Compound; Case; Functional; Remark; log10 of the ratio of the uptake rate on Ru(0001) to that on SiOCH at 150 °C; log10 of the ratio of the uptake rate on Ru(0001) to that on SiOCH at 250 °C; log10 of the ratio of the uptake rate on Ru(0001) to that on SiOCH at 350 °C
clean Ru(0001) vs. SiOCH modelled as methylated a-SiO2 with 2.8 Si-CH3/nm² and 1.4 OH/nm²; "initial uptake of RuO4 after the inhibitor aniline (100 Pa; a full layer wherever it stays), precursor at 10 Pa"; transition-state theory on optB88-vdW//r2SCAN+rVV10 (no better than guessing on published processes); "r2SCAN+rVV10 missed its lab check on sticking probabilities; first steps on ideal surfaces, not a film's selectivity; one patch of a glass that a learned potential made; the slab may have a lower form; this approach missed its lab check on selectivity; uptake on Ru(0001) may be too high; uptake on SiOCH is rough"; 12.0; 10.5; 9.5